Simulation summary

CaY2S3 [P-3m1]
functional: r2SCAN
smallest eigenvalue of the plasma frequency tensor: 1.78 eV
second-highest principal plasma energy divided by the highest: 1
α_sol (flat surface): 39 %
T_vis (daylight, 10 nm thick film): 74 %
plasmonic figure of merit −ε′/ε″ at 633 nm: 1.50
reflectance R at λ = 633 nm: 72 %